Simulation summary

We ran DFT (PBEsol) on a neutral Pd vacancy (site 2 of 3) in Ca4RhPd3 in P4/mmm (32-atom cell, from the pure elements) and found that its formation energy E_f is 1.0 eV.

When a neutral Cu vacancy (next to 8 Cu and 4 Ni) in Co2Ni3Cu2 in I4mm (35-atom cell, from the pure elements) is calculated with BEEF-vdW (remark: doubtful: it includes the strain energy of another functional's geometry), the formation energy E_f is 0.9 eV.

When Ta2CoAl3 in P63/mmc is calculated with EAM (force field) (remark: doubtful: it relaxed to a cell whose proportions differ from the given one's by over 8%), the frequency of the lowest Γ-point optical mode (negative values denote imaginary frequencies) is -64.64 cm⁻¹.

When Ni6AuAg3Sn2 in P3m1 is calculated with DFT (PBEsol), the elastic stiffness coefficient c44 is 37.13 GPa, the highest zone-center phonon frequency of the computed cell is 300.0 cm⁻¹, the Poisson's ratio (Hill) is 0.344, the aggregate compressional wave velocity V_P is 4.477 km s⁻¹, the polycrystalline transverse sound velocity is 2.183 km s⁻¹ and the Debye temperature (elastic) is 292.5 K.

When Pd replacing Ni in Al9Ni2Sr in P6/mmm (substitution level 1/12) is calculated with DFT-LDA, the DOS near E_F (about ±0.4 eV) is 0.349 states/eV per atom.

When a (001) slab of SnTi2 in I4/mmm (film thickness 9.0 Å) is calculated with HSE06 hybrid DFT (remark: doubtful: it includes the strain energy of another functional's geometry), the specific surface energy is 2.7 J/m².

We ran OFR2 on GaAl2N2P in P3m1 (remark: doubtful: it includes the strain energy of another functional's geometry) and found that its ΔH_f is -0.8 eV atom⁻¹.

We ran rMS-RPBEl on the (11-20) surface of Y3Sc2 in R-3m (3.4 Å film) (remark: doubtful: it includes the strain energy of another functional's geometry) and found that its specific surface energy is 1.2 J/m².

We ran mBEEF on alpha-PbO2 in Pbcn and found that its calculated gap between the highest occupied and lowest unoccupied levels is 0.000 eV.

We ran DFT-LDA on a (110) slab of Ir4ScY3 in P4/mmm (film thickness 11.6 Å) (remark: doubtful: it includes the strain energy of another functional's geometry) and found that its specific surface energy is 2.0 J/m².

When Sr replacing K in KGeTe3 in P-1 (substitution level 1/6) is calculated with r2SCAN meta-GGA, the lattice parameter along the a axis is 7.353 Å, the lattice constant b is 7.656 Å, the lattice parameter c is 8.059 Å, the average distance from the impurity site to the 7 nearest atoms is 3.567 Å and the relative change in mean atomic volume is -0.455 %.

We ran PET-MAD-S 1.6 (machine-learned potential) on Nb replacing Zr (8-fold site) in Zr5Ge4 in P6_3/mcm (substitution level 1/20) and found that its substitutional energy is 0.6 eV.